We ran HSE06 hybrid DFT on Li2HfWO6 [R3] and found that its lattice thermal conductivity along a at 300 K by the Boltzmann equation in HSE06 is 3.92 W/(m K), its lattice thermal conductivity along b at 300 K by the Boltzmann equation in HSE06 is 3.92 W/(m K), its lattice thermal conductivity along c at 300 K by the Boltzmann equation in HSE06 is 4.97 W/(m K), its free path beyond which half of the heat is carried at 300 K by the Boltzmann equation in HSE06 is 15.1 nm, its mean lattice thermal conductivity with one isotope of each element at 300 K by the Boltzmann equation in HSE06 is 4.29 W/(m K) and its share of the heat-carrying phonons' scattering that is by four-phonon collisions at 300 K by the Boltzmann equation in HSE06 is 8.1 %.